DFT results

According to r²SCAN + SOC, palladium(II) sulfite (PdSO3) [P2_1/m] has a hole-band spin splitting of 0.00 meV, a VB spin-splitting coefficient α of 0.00 eV Å, a conduction-electron spin splitting of 0.00 meV and a CB spin-splitting coefficient α of 0.00 eV Å.
At the HSE06 hybrid DFT level, RbLiPu2Br8 [P2/m] shows a computed bandgap of 3.06 eV.
At the r2SCAN meta-GGA level, the Ta-Co-Ru-In compound TaCoRuIn [F-43m] shows a DOS at the Fermi level of 0.37 per eV per atom.
At the r²SCAN+U level, Sm2MnTiO6 (samarium manganese titanium oxide) [P2_1/c] shows an average Bader volume per Sm atom of 14.9 Å³, an average Bader volume per Mn atom of 9.2 Å³, an average Bader volume per Ti atom of 6.7 Å³ and an average Bader volume per O atom of 12.7 Å³.
At the r²SCAN+rVV10 level, La5AsS4 [I4/mmm] shows an incompressibility of 84 GPa.
At the r2SCAN meta-GGA level, TiTa4Se8 (titanium tantalum selenide) [P6_3/mmc] shows a Bader partial charge averaged over Ti sites of 1.55 e, a Bader partial charge averaged over Ta sites of 1.48 e and a Bader partial charge averaged over Se sites of -0.93 e.
According to r2SCAN meta-GGA, the Y-Co-Ga compound Y3Co2Ga3 [Cmcm] has a per-atom electron population of the occupied Ga(4p) states of 2.5 and an EF-referenced center of mass of the occupied Ga 4p partial DOS of -2.17 eV.
At the r2SCAN meta-GGA level, Y5Rh6In [Immm] shows a per-atom electron population of the occupied In(5p) states of 2.1 and an EF-referenced center of mass of the occupied In 5p partial DOS of -3.23 eV.
According to r²SCAN+rVV10 shifted to the HSE06 gap, tantalum(V) fluoride (TaF5) [C2/m] has an energy at which direct absorption first reaches 1 per micrometre of 8.22 eV, a computed absorption onset relative to the band gap of 0.39 eV, an energy at which direct absorption first reaches 10 per micrometre of 8.54 eV, an optical absorption coefficient for vertical transitions at a wavelength of 589 nm of 0.00 per μm and an ideal solar cell efficiency η (thickness L = 0.5 μm, direct absorption) of 0.0 %.
At the r²SCAN+rVV10 shifted to the HSE06 gap level, Ca4SiI4 [C2/m] shows a computed absorption onset relative to the band gap of 0.13 eV, an energy at which direct absorption first reaches 10 per micrometre of 2.14 eV, an optical absorption coefficient for vertical transitions at a wavelength of 589 nm of 8.7 per μm and an ideal solar cell efficiency η (thickness L = 0.5 μm, direct absorption) of 27.6 %.
According to r2SCAN meta-GGA, La2MgPd3P4 (lanthanum magnesium palladium phosphide) [P-4m2] has a per-atom electron population of the occupied La(5d) states of 2.1, an EF-referenced center of mass of the occupied La 5d partial DOS of -3.42 eV, a per-atom electron population of the occupied La(4f) states of 0.2, an EF-referenced center of mass of the occupied La 4f partial DOS of -2.08 eV, a per-atom electron population of the occupied Pd(4d) states of 9.2 and an EF-referenced center of mass of the occupied Pd 4d partial DOS of -4.02 eV.
At the r2SCAN meta-GGA level, the Sc-Zr-Zn compound ScZr2Zn [Immm] shows a bare conduction-electron plasma energy Ep of 3.73 eV, a smallest eigenvalue of the unscreened plasma frequency tensor of 2.99 eV, a lowest volume plasmon energy Ep of 6.03 eV, a LSPR quality factor −ε′/ε″ (λ = 633 nm) of 0.06, a solar absorptance at zero transmittance of 40 % and a daylight transmission at 10 nm thickness of 20 %.